compound & system & method & remark & result \\
\hline
a 4-atom Sn cluster on β-Si3N4(10-10) with 4.5 NH2 and 4.5 NH per nm² & lowest form found, unreacted with the surface & rev-vdW-DF2 & the same calculation in r2SCAN+rVV10 missed its lab check; may include a change of the surface itself & binding energy per atom against isolated adatoms (positive if bound) 1.29 eV; energy to detach one atom as an isolated adatom 2.38 eV; energy to split into adsorbed clusters of 2 and 2 atoms 2.07 eV \\
Pt6 adsorbed on single-layer 1T-PtSe$_{2}$ & most favorable adsorption geometry found, cluster unreacted with the surface & rev-vdW-DF2 & the same calculation in r2SCAN+rVV10 missed its lab check; rests on an intact structure that is metastable against reacting with the surface & binding energy per atom against isolated adatoms (positive if bound) 1.04 eV; energy to detach one atom as an isolated adatom 1.61 eV; energy per atom relative to the bulk metal 1.64 eV; energy to split into adsorbed clusters of 4 and 2 atoms 2.44 eV; energy to split into adsorbed clusters of 3 and 3 atoms 2.82 eV \\
6-atom Fe cluster on TiN(111) terminated by a complete F layer at the positions of the next N layer & most favorable adsorption geometry found, cluster unreacted with the surface & RPBE & the same calculation in r2SCAN+rVV10 missed its lab check; a larger cell may hold a lower, longer shape; rests on an intact structure that is metastable against reacting with the surface; an idealized termination & binding energy per atom against isolated adatoms (positive if bound) 1.99 eV; energy to detach one atom as an isolated adatom 3.02 eV; energy per atom relative to the bulk metal 1.93 eV; binding energy per atom against free atoms (positive if bound) 2.34 eV; energy to split into adsorbed clusters of 4 and 2 atoms 4.18 eV; energy to split into adsorbed clusters of 3 and 3 atoms 4.69 eV \\
a 2-atom Ru cluster on Si(100)-(2×1), with one H on each dimer atom & lowest form found, including any reaction with the surface & r²SCAN+rVV10 & this method missed its lab check; an atom lies within the surface; the lowest form lies wholly beneath the top layer; it reacts with the surface, and a lower structure may well be missing & binding energy per atom against isolated adatoms (positive if bound) 0.24 eV; energy per atom relative to the bulk metal 1.43 eV \\
Re_4 on clean TiC(100) & most favorable adsorption geometry found, cluster unreacted with the surface & r²SCAN+rVV10 & this method missed its lab check & binding energy per atom against isolated adatoms (positive if bound) 1.46 eV; energy to detach one atom as an isolated adatom 3.59 eV; energy per atom relative to the bulk metal 1.87 eV; binding energy per atom against free atoms (positive if bound) 6.09 eV; energy to split into adsorbed clusters of 2 and 2 atoms 4.57 eV \\
Zn_5/ML-WS$_{2}$ (ML = monolayer) & most favorable adsorption geometry found, cluster unreacted with the surface & r²SCAN+rVV10 & this method missed its lab check; a larger cell may hold a lower, longer shape & binding energy per atom against isolated adatoms (positive if bound) 0.34 eV; energy to detach one atom as an isolated adatom 0.39 eV; energy per atom relative to the bulk metal 1.18 eV; binding energy per atom against free atoms (positive if bound) 0.51 eV; energy to split into adsorbed clusters of 3 and 2 atoms 0.71 eV \\
Fe_2 on clean MgO(100) & most favorable adsorption geometry found, cluster unreacted with the surface & HSE06+D3(BJ)//r²SCAN+rVV10 & the same calculation in r2SCAN+rVV10 missed its lab check & binding energy per atom against isolated adatoms (positive if bound) -0.09 eV; energy to detach one atom as an isolated adatom -0.19 eV; binding energy per atom against free atoms (positive if bound) 1.35 eV \\
Au_n (n = 4) on bare rutile-phase TiO$_{2}$(110) & most favorable adsorption geometry found, cluster unreacted with the surface & GGA-PBEsol & the same calculation in r2SCAN+rVV10 missed its lab check; depends on the slab's thickness & binding energy per atom against isolated adatoms (positive if bound) 1.55 eV; energy to detach one atom as an isolated adatom 1.91 eV; energy per atom relative to the bulk metal 1.36 eV; binding energy per atom against free atoms (positive if bound) 2.37 eV; energy to split into adsorbed clusters of 2 and 2 atoms 0.64 eV \\
6-atom Co cluster on bare distorted cubic TaN(100) & most favorable adsorption geometry found, cluster unreacted with the surface & GGA-PBEsol & the same calculation in r2SCAN+rVV10 missed its lab check; the intact adatom is only metastable; a soft, vacancy-free slab, unlike the real crystal; the flat form isn't level & binding energy per atom against isolated adatoms (positive if bound) 0.75 eV \\
adsorbed Ir 3-mer on O-modified Mo(110) (2×1 adlayer, θ = 1/2, threefold-coordinated sites) & minimum-energy geometry found, adsorbate–surface reaction allowed & r²SCAN+rVV10 & this method missed its lab check; may include a change of the surface itself; it reacts with the surface, and a lower structure may well be missing & binding energy per atom against isolated adatoms (positive if bound) 0.58 eV \\
Sb_4 cluster on the bare buckled-dimer Ge(100) surface in its p(2×2) cell & most favorable adsorption geometry found, cluster unreacted with the surface & r²SCAN+rVV10 & this method missed its lab check; may include a change of the surface itself; the intact adatom is only metastable & binding energy per atom against isolated adatoms (positive if bound) 0.58 eV; energy to detach one atom as an isolated adatom 1.10 eV \\
adsorbed Co2 cluster on an α-cristobalite SiO$_{2}$(101) slab with areal densities of 2.4 nm⁻² for OSi(CH3)3 and 2.4 nm⁻² for OH & most favorable adsorption geometry found, cluster unreacted with the surface & r²SCAN+rVV10 & this method missed its lab check; may include a change of the surface itself; an atom lies within the surface; rests on an intact structure that is metastable against reacting with the surface & binding energy per atom against isolated adatoms (positive if bound) 0.94 eV; energy to detach one atom as an isolated adatom 1.88 eV \\